Calculated properties

transition-state theory on PBEsol gives a single Rh adatom at an A step (with a square microfacet) of Hf(0001) (remark: the same calculation in r2SCAN+rVV10 missed its lab check on barriers) a rate constant k(25 °C) per path for hops along the step's lower edge of 0.97 s⁻¹, a rate constant k(100 °C) per path for hops along the step's lower edge of 320 s⁻¹, a rate constant k(250 °C) per path for hops along the step's lower edge of 240000 s⁻¹ and a rate constant k(400 °C) per path for hops along the step's lower edge of 9.3e+06 s⁻¹.
transition-state theory on RPBE with r²SCAN+rVV10's prefactor predicts that a single Pd adatom at a B step (with a triangular microfacet) of Ag(111) (remark: the same calculation in r2SCAN+rVV10 missed its lab check on barriers) has a rate constant k(25 °C) per path for hops along the step's lower edge of 4.1e+06 s⁻¹, a rate constant k(100 °C) per path for hops along the step's lower edge of 5.6e+07 s⁻¹, a rate constant k(250 °C) per path for hops along the step's lower edge of 1.1e+09 s⁻¹ and a rate constant k(400 °C) per path for hops along the step's lower edge of 5.9e+09 s⁻¹.
transition-state theory on PBEsol with r²SCAN+rVV10's prefactor predicts that an Zn monomer at an A step, the kind with square microfacets, on Zn(0001) (remark: the same calculation in r2SCAN+rVV10 missed its lab check on barriers) has a rate constant k(25 °C) per path for hops along the step's lower edge of 9.8e+08 s⁻¹, a rate constant k(100 °C) per path for hops along the step's lower edge of 4.8e+09 s⁻¹, a rate constant k(250 °C) per path for hops along the step's lower edge of 3e+10 s⁻¹ and a rate constant k(400 °C) per path for hops along the step's lower edge of 8.3e+10 s⁻¹.
transition-state theory on PBEsol predicts that a single Au adatom at a close-packed step on the V(110) surface (remark: the same calculation in r2SCAN+rVV10 missed its lab check on barriers) has a rate constant k(25 °C) per path for hops along the step's lower edge of 5.6e+06 s⁻¹, a rate constant k(100 °C) per path for hops along the step's lower edge of 6.8e+07 s⁻¹, a rate constant k(250 °C) per path for hops along the step's lower edge of 1.2e+09 s⁻¹ and a rate constant k(400 °C) per path for hops along the step's lower edge of 5.8e+09 s⁻¹.
transition-state theory on RPBE with r²SCAN+rVV10's prefactor gives a single Cu adatom at an A-type step on Cu(111) with 50% Sn in the edge row, at every other site (remark: the same calculation in r2SCAN+rVV10 missed its lab check on barriers; the adatom is metastable, as it's lower once it enters or rearranges the surface; the added element's arrangement is assumed) a rate constant k(25 °C) per path for hops along the step's lower edge of 3.9e+08 s⁻¹, a rate constant k(100 °C) per path for hops along the step's lower edge of 2.4e+09 s⁻¹, a rate constant k(250 °C) per path for hops along the step's lower edge of 1.9e+10 s⁻¹ and a rate constant k(400 °C) per path for hops along the step's lower edge of 5.9e+10 s⁻¹.